Calculated properties

YScIn2N4 in P2/m, uniaxial [100] strain of -0.5% by PBEsol -> energy relative to the unstrained structure 0.292 meV/atom, longitudinal stress in uniaxial tension (+) or compression (−) -1.226 GPa